Crystal	Symmetry	System	Functional	Remark	Result
(1 0 0)-oriented Hf4RuRh3 surface	I4/mmm, no. 139	slab thickness = 6.8 Å	DFT (LDA)	-	calculated band gap 0.00 eV
NaMoF6	Fm-3m	(001) surface, 8.3 Å film	CHGNet 0.3.0 (machine-learned potential)	-	surface energy 0.09 J/m2
Nb2VSi2	P4/mbm, no. 127	v_Nb^{0} center, simulation box of 30 atoms	DFT-PBEsol	-	density of states within about 0.4 eV of the Fermi level 0.614 states/eV per atom
Mg3Rh3In	R-3m, no. 166	Co_Rh center, Co doping level: 8.33%	DFT-PBEsol	-	density of states within about 0.4 eV of the Fermi level 0.408 states/eV per atom
fergusonite GdNbO4	-	Sn_Nb center, 1 out of 4	DFT-r2SCAN	-	net spin moment of the cell 27 μB; largest spin moment on one atom 6.744 μB
ZrSi2	C2/c	V substituting for Zr, 1 in 10	r2SCAN+SOC	doubtful: it includes the strain energy of another functional's geometry	substitution energy 1.96 eV
TlHBr2	-	(100) film, about 7 Å thick (on the ordered crystal's own axes), with Cl for the outermost Br	DFT-HSE06	-	ionization potential 6.65 eV
IrRh6Co7	P3m1, no. 156	Ru_Co center (site 4 of 7), Ru doping level: 4.76%	DFT-r2SCAN	-	lattice constant a 2.641 Å; lattice constant c 29.32 Å; mean distance from the doped site to its 12 nearest neighbours 2.613 Å; change in volume per atom 0.616 %
Ga6Al2NP7	R3m, no. 160	Te_P center (site 3 of 7), 1 out of 21	DFT-HSE06	doubtful: the k-mesh, or the interpolation on it, may be too coarse	calculated widest gap near the Fermi level 0.665 eV
Ta19MoNb4C12	P3m1, no. 156	-	DFT-r2SCAN	-	lattice constant a 6.223 Å; lattice constant c 14.81 Å
NbPd2	Immm	Cd substituting for Pd, 1 in 18	DFT-HSE06	-	density of states within about 0.4 eV of the Fermi level 0.464 states/eV per atom
thortveitite-type In2Ge2O7	C2/m	Nb substituting for In, 1 in 6	DFT (LDA)	doubtful: it includes the strain energy of another functional's geometry	substitution energy -1.58 eV
(11-20)-oriented KLaS2 surface	R-3m, no. 166	slab thickness = 12.7 Å	DFT-HSE06	-	electron affinity 1.73 eV
MgCdHgS3	-	film, in (010) orientation,, ~8 Å slab cut parallel to the {100} planes of the tetragonal parent structure	HISS	-	ionization potential 6.83 eV
BeCdZnTe3	P3m1, no. 156	-	DFT-PBEsol	-	calculated band gap 1.16 eV
HfNi4Au	F-43m	-	HISS	-	density of states within about 0.4 eV of the Fermi level 0.407 states/eV per atom